We ran r2SCAN on Mg4Ta5C8 in Immm and found that its theoretical density is 8.94 g cm⁻³, its cohesive energy E_c is 6.58 eV/atom and its total DOS at the Fermi energy is 0.222 per eV per atom.
We ran r2SCAN+rVV10 on Ac₂CoGe in R3m and found that its theoretical density is 7.88 g cm⁻³, its energy relative to competing phases is 177 meV per atom, its cohesive energy E_c is 4.52 eV/atom and its total DOS at the Fermi energy is 0.69 per eV per atom.
We ran DD-r2SCANH on chalcopyrite BeSiN₂ and found that its DD-r2SCANH minimum direct gap minus fundamental gap is 0.00 eV.
We ran r2SCAN+rVV10 on BiInS3 in P321 and found that its ΔE_f is -0.57 eV/atom.
When Rb2Zn2ThSeS4 in Cmc21 is calculated with r2SCAN, the theoretical density is 4.43 g cm⁻³, the energy relative to competing phases is 35 meV per atom and the cohesive energy E_c is 3.98 eV/atom.
We ran r2SCAN on a (010) slab of Y₂GaIrW₂O₁₂ in Pc (on: cation) (remark: with the H2O split) and found that its E_ads(H₂O) on a metal or metalloid ion is -1.79 eV and its relative energy of adsorption ΔE_ad(H₂O) − ΔE_ad(NH₃) at a surface metal or metalloid ion is 0.02 eV.
When a (011) slab of CaAcCu₄ in Immm is calculated with r2SCAN, the surface energy γ is 0.87 J m⁻².
We ran r2SCAN on Na₃Al(HPO₄)(PO₄)(OH) in C2/m and found that its ΔE_f is -2.36 eV/atom.
When Zn₃FeTa₂N₆ in P2₁ is calculated with r2SCAN, the ΔE_f is -0.62 eV/atom.
When Zn₂₃GeMo₈N₃₂ in Cm is calculated with r2SCANh, the ΔE_f is -0.32 eV/atom.
We ran r2SCAN on Ti₂MnFe in Fm3̄m and found that its theoretical density is 6.09 g cm⁻³, its energy relative to competing phases is 24 meV per atom, its cohesive energy E_c is 4.47 eV/atom and its total DOS at the Fermi energy is 1.01 per eV per atom.
We ran HSE06 on La₂UO₆ in Cc and found that its computed VBM–CBM gap is 3.58 eV.
When BeSn(BO₃)₂ in R3̄ is calculated with r2SCAN, the incompressibility is 187 GPa.
When the (201) surface of RbMgWN3 in Cmcm is calculated with r2SCAN+rVV10, the surface energy γ is 1.05 J m⁻².
When ordered AcTe₀.₅Se₀.₅ in P4/mmm is calculated with r2SCAN+rVV10, the theoretical density is 8.87 g cm⁻³, the energy relative to competing phases is 186 meV per atom, the cohesive energy E_c is 5.00 eV/atom and the total DOS at the Fermi energy is 0.39 per eV per atom.
When Hf₃TaGaC₃ in R3m is calculated with r2SCAN, the theoretical density is 12.30 g cm⁻³, the energy relative to competing phases is 37 meV per atom, the cohesive energy E_c is 7.47 eV/atom and the total DOS at the Fermi energy is 0.24 per eV per atom.